Simulation summary

Q: What does LAK ΔSCF on r2SCAN geometries give for an O atom (of a hydroxyl; neighbours Ga at 1.92 Å (which has 4 O), In at 2.15 Å (5 O); H at 0.973 Å; 0.97 Å from the defect) at interstitial H (charge +1; as a hydroxyl; nearest metals Ga at 2.6 Å, In at 2.8 Å, Ga at 2.9 Å, Zn at 3.0 Å and Zn at 3.4 Å) in amorphous InGaZnO4 of low density (4.75 g/cm³) (remark: a learned potential made the glass; without the cell's charged background, about 0.2 eV higher per unit of positive charge)?
A: The O 1s chemical shift in binding energy, referenced to the average of all O sites in the defect-free film is 2.11 eV.